According to HSE06 hybrid DFT, $\mathrm{Mo_{Zr}}$ in baddeleyite (zirconia) (most favourable atomic arrangement for each defect charge) (remark: the supercell may bias an open shell's anisotropy; not checked against measurements) has a slope of the formation energy with tensile biaxial strain in the (001) plane (charge 0) of 50 meV/% and a slope of the formation energy with tensile strain under uniaxial stress along [100] (charge 0) of 11 meV/%.
At the HSE06 hybrid DFT level, the ($\mathrm{Ge_{Si}}$ + $\mathrm{C_{Si}}$) complex in β-silicon nitride (#176) (most favourable atomic arrangement for each defect charge) (remark: the supercell may bias an open shell's anisotropy; not checked against measurements) shows a slope of the formation energy with tensile biaxial strain in the (001) plane (charge -1, Fermi level at the valence band top) of 145 meV/%, a slope of the formation energy with tensile strain under uniaxial stress along [100] (charge -1, Fermi level at the valence band top, minimum over orientations) of 20 meV/% and a slope of the formation energy with tensile strain under uniaxial stress along [100] (charge -1, Fermi level at the valence band top, maximum over orientations) of 80 meV/%.
According to DD-r2SCAN, the ($\mathrm{Ta_{Hf}}$ + $\mathrm{C_{O}}$) complex in m-hafnium oxide (most favourable atomic arrangement for each defect charge) (remark: the supercell may bias an open shell's anisotropy; not checked against measurements) has a slope of the formation energy with tensile biaxial strain in the (001) plane (charge -2, Fermi level at the valence band top) of -100 meV/% and a slope of the formation energy with tensile strain under uniaxial stress along [100] (charge -2, Fermi level at the valence band top) of -137 meV/%.
At the DD-r2SCAN level, the ($\mathrm{Na_{Mg}}$ + $\mathrm{Na_{Mg}}$) complex in MgO (magnesium oxide) (most favourable atomic arrangement for each defect charge) (remark: the supercell may bias an open shell's anisotropy; not checked against measurements) shows a slope of the formation energy with tensile biaxial strain in the (001) plane (charge 0, minimum over orientations) of -193 meV/%, a slope of the formation energy with tensile biaxial strain in the (001) plane (charge 0, maximum over orientations) of -158 meV/%, a slope of the formation energy with tensile strain under uniaxial stress along [110] (charge 0, minimum over orientations) of -118 meV/% and a slope of the formation energy with tensile strain under uniaxial stress along [110] (charge 0, maximum over orientations) of -30 meV/%.